DFT results

harmonic transition-state theory on optB88-vdW//rev-vdW-DF2 predicts that the step with initial state cyclo[C(CH(CH2)2)CHCC(CH3)(O)CHCH]* and final state cyclo[C(CH(CH2)2)CCHC(CH3)(O)CCH]* + H* on Ru (10-15) (remark: the same calculation in rev-vdW-DF2 missed its lab check on barriers) has a log10 of the forward rate constant in s⁻¹ (200 °C) of 5.6, a log10 of the forward rate constant in s⁻¹ (300 °C) of 7.0, a log10 of the forward rate constant in s⁻¹ (400 °C) of 7.9 and a log10 of the backward rate constant in s⁻¹ (300 °C, per site at unit coverages) of 6.9.